Computed values

Within DD-r2SCANH, CO₂ phase I is found to have a calculated bandgap energy of 12.20 eV.

Within HSE06, the bismuth oxide Bi₆O₁₃ (Imm2) is found to have a calculated bandgap energy of 1.88 eV.

Within r2SCAN, intermetallic Hf₃Os₂CuBe (I4mm) is found to have a calculated bandgap energy of 0.00 eV.

YBiTeS₂ (R3m) was studied in HSE06, where its calculated bandgap energy equals 1.78 eV.

Within r2SCAN+rVV10, NH₄SiBr₃ (R3c) is found to have a calculated bandgap energy of 1.31 eV.

Within r2SCAN, LiSbS₂ (Pmm2) is found to have a calculated bandgap energy of 0.83 eV.

Li₂ZnSiO₄ (I4̄) was studied in HSE06, where its calculated bandgap energy equals 5.91 eV.

Within r2SCAN+U, the copper cobalt manganese fluoride CuCoMnF₆ (P2₁) is found to have a calculated bandgap energy of 0.65 eV.

the copper manganese telluride Cu₂MnTe₂ (C2/c) was studied in HSE06, where its calculated bandgap energy equals 0.46 eV.

the cesium tin fluoride CsSnF₃ (R3̄) was studied in HSE06, where its calculated bandgap energy equals 4.77 eV.

Within HSE06, the rubidium gold sulfide RbAu₃S₂ (P6₃/mmc) is found to have a calculated bandgap energy of 1.69 eV.

KAgV2O6 (C2/c) was studied in HSE06, where its calculated bandgap energy equals 3.47 eV.